DFT results

Q: What does DFT (LDA) give for ordered In0.25Al0.75P0.5Sb0.25As0.25 (Cm, #8)?
A: The me* is 0.21 m_e.